According to r2SCAN, a LiAlSi5(111) slab (Cmc21) has a surface energy of 0.94 J/m². At the r2SCAN+rVV10 level, MgCN2 (R-3m) shows a density of 2.50 g/cm³, an energy above competing phases of -325 meV/atom and a cohesive energy of 5.57 eV/atom. At the r2SCAN level, AgZn2AlO4 (I-42m) shows a shear modulus of 33 GPa and a Young's modulus of 92 GPa. At the Meep, on r2SCAN+rVV10 with the gap of HSE06 level, ordered Sn0.75Ge0.25Te (R3m) shows a wire-grid extinction ratio at 193 nm of 11.7 dB and a wire-grid transmittance at 193 nm of 26 %.